## strontiofluorite (SrF₂), (110)-oriented surface, 4.1-Å-thick slab
DFT-PBE results
ionization energy: 6.6 eV
experimental value: SrF2 (Fm-3m): ionisation energy 10.96 eV (printed as work function, counted from valence band top)

## Ge3Si3N8 (space group Pm), neutral Si vacancy (site 3 of 3), 28-atom cell, from the pure elements
SevenNet-0 (machine-learned potential) results
remark: doubtful: the cell, or its vacuum, may be too small for this result
formation energy E_f: 10.0 eV

## PbFCl-type BaFI, (100)-oriented surface, 13.8-Å-thick slab
HSE06@PBE results
ionization energy: 5.8 eV

## tetragonal copper aluminum chloride CuAlCl₄ (space group No. 112), neutral Cuᵢ center, pure-element reservoirs, 24-atom supercell
DFT-PBEsol results
formation energy E_f: 2.7 eV

## rock-salt TiC (space group No. 225), (001)-oriented surface, 8.6-Å-thick slab
WC results
average DOS within approximately ±0.2 eV of the Fermi level: 0.163 states/eV per atom

## LaNiGa2 (space group Cmmm), (100) surface, 8.5 Å film
DFT-PBE results
WF: 3.7 eV

## tetragonal hafnium zirconium oxide HfZrO₄ (space group No. 88), (110)-oriented surface, 3.6-Å-thick slab
PBE0@PBE results
calculated band gap: 6.3 eV

## anatase TiO₂ (space group No. 141), (110)-oriented surface, 6.7-Å-thick slab
DFT-PBEsol results
mean nearest-neighbour distance: 1.846 Å
film thickness measured between the outermost atomic centers: 5.588 Å
minimum nearest-neighbour distance: 1.786 Å

## rhombohedral GaInPAs (space group No. 160)
HSE06@PBE results
calculated band gap: 0.7 eV

## BaCdSbF (space group P4/nmm), (100) surface, 7.0 Å film
rev-vdW-DF2 results
remark: doubtful: it includes the strain energy of another functional's geometry
surface energy γ: 0.6 J m⁻²

## tetragonal GeSi₅N₈ (space group No. 82), O_{N} center (next to 1 Ge and 2 Si), 1 out of 16
DFT-PBEsol results
substitution energy: -0.2 eV

## orthorhombic sodium lithium carbide NaLiC₂ (space group No. 44), (100)-oriented surface, 6.1-Å-thick slab
PET-OMat-S (machine-learned potential) results
surface energy γ: 0.4 J m⁻²

## tetragonal lead fluoride PbF₄ (space group No. 139), two-dimensional structure, thickness of 3 layers
PBE+D3(BJ) results
calculated smallest valence-to-conduction band gap at the same k-point: 2.198 eV

## monoclinic Cd₅S₄Se (space group No. 8), Cl_{S} center (site 1 of 4), 1 out of 12
DFT (r2SCAN) results
lattice constant a: 7.305 Å
b: 4.221 Å
unit-cell edge length c: 17.42 Å
average distance from the impurity site to the 4 nearest atoms: 2.785 Å
lattice volume change on a per-atom basis: 2.114 %

## tetragonal barium platinum silicide BaPtSi₃ (space group No. 107), neutral v_{Ba} center, cell size N_atoms = 25
DFT-PBE results
remark: doubtful: the average over energy may be far from the value at the Fermi level itself, and can even change the other way
average DOS within approximately ±0.4 eV of the Fermi level: 0.343 states/eV per atom

## tetragonal AlB₂N₃ (space group No. 119), (100)-oriented surface, 8.1-Å-thick slab
PET-OMAD-S+D3(BJ) (machine-learned potential) results
surface energy γ: 2.6 J m⁻²